Simulation summary

ordered In0.2Al0.8As0.2P0.2Sb0.6 (space group P1, no. 1), P1-ordered, unlike-pair fraction 80%; RS-DDH; calculated E_gap 1.2 eV
Ti6CrSb2 (space group Amm2, no. 38), uniaxial strain ∥ [001]: -1%; r2SCAN; average DOS within approximately ±0.2 eV of the Fermi level 0.945 states/eV per atom